DFT results

As measured, Cu2ZnGeS4 (phase not stated) has an electronic permittivity of 6.3 (Sellmeier extrapolation to infinite wavelength, spectroscopic ellipsometry). According to r2SCAN with independent particles and HSE06's gap, stannite Cu2ZnGeS4 (I-42m) (gap: HSE06, wavelength: 589, thickness: 500) has a polarization-dependent absorption edge shift of 0.34 eV, an abs. coeff. (589 nm) of 3.18 per μm, a maximum theoretical power conversion efficiency (PCE) of a solar absorber layer 500 nm thick of 26.5 % and an ε$_{∞}$ (IPA) of 6.89.

According to r2SCAN with independent particles and r2SCANh's gap, stannite Cu$_{2}$CdSiTe$_{4}$ (gap: own, wavelength: 1550, thickness: 500) has a polarization-dependent absorption edge shift of 0.01 eV, an abs. coeff. (1550 nm) of 0.00 per μm, a maximum theoretical power conversion efficiency (PCE) of a solar absorber layer 500 nm thick of 31.6 % and an ε$_{∞}$ (IPA) of 9.51.